Simulation summary

* CaO(100) at zero adsorbate coverage, reaction Ca* + 2 CH3OH(g) → Ca vacancy holding 2 H + Ca(OCH3)2(g) at a top Ca atom (originally bonded to 5 O), 1.37 nm² cell: rev-vdW-DF2//r2SCAN+rVV10 (remark: r2SCAN+rVV10 missed its lab check on which materials etch) overall reaction energy, normalised to the number of atoms removed 1.84 eV
* chlorinated monoclinic HfO2(-111), with 9.2 Cl per nm², reaction Hf* + 4 Cl* + 2 PF3(g) → Hf vacancy + HfCl4(PF3)2(g) at a top Hf atom (originally bonded to 4 O and 3 Cl), 1.31 nm² cell: ωB97M-V//r2SCAN+rVV10 (remark: not checked against measurements; includes the strain of a crowded layer; may include a rearrangement of the surface) overall reaction energy, normalised to the number of atoms removed 1.37 eV
* bulk solid phase of InF3 (R-3c), etch reaction InF3(s) + DME(g) → InF3(DME)(g) (DME = 1,2-dimethoxyethane): rev-vdW-DF2//r2SCAN+rVV10 (remark: only r2SCAN+rVV10 has a lab check's verdict) overall reaction energy, normalised to the number of atoms removed 1.46 eV
* five-coordinate site of α-AlF3(01-12), reaction Al* + 3 F* + 3 Hdmae(g) → Al vacancy + Al(dmae)3(g) + 3 HF(g) (dmae = 2-dimethylaminoethoxide) at a top Al atom (originally bonded to 5 F), 1.92 nm² cell: RPBE//r2SCAN+rVV10 (remark: r2SCAN+rVV10 missed its lab check on which materials etch) overall reaction energy, normalised to the number of atoms removed 4.19 eV